Crystal	Space group	System	Theory	Remark	A$_{iso}$(⁶⁹Ga) [MHz]	Axial hyperfine coupling constant b of ⁶⁹Ga (with A∥ = a + 2b) [MHz]
wurtzite GaN	-	Mn$_{Ga}$–Sc$_{Ga}$ complex, charge +2, spin 1, about Cs symmetry, nucleus: Ga with 4 N at 1.92 to 2.04 Å, 3.21 Å from the atom with the most spin, mean of 2 alike	PBEsol on HSE06 geometries	the isotropic part lacks core polarization	25.0	2.41
beta-Ga$_{2}$O$_{3}$	-	Sr$_{Ga}$ defect, charge +1, spin 1, on the Ga site with 6 O at a mean 2.00 Å, about Cs symmetry, nucleus: Ga with 6 O at 1.92 to 2.07 Å, 3.24 Å from the atom with the most spin, mean of 2 alike	HSE06	a lower, rearranged state exists; the isotropic part lacks core polarization	-15.6	0.21
zinc-blende GaAs	F$\bar{4}$3m	Sn$_{Ga}$–V$_{Ga}$ complex, charge -1, spin 1/2, about C1 symmetry, nucleus: Ga with 4 As at 2.45 to 2.48 Å, 2.45 Å from the atom with the most spin	r2SCAN on HSE06 geometries	probably depends on the cell's size; sensitive to the k-mesh; the isotropic part lacks core polarization; in a test radical the isotropic part was over 25% off the all-electron value	-31.3	2.49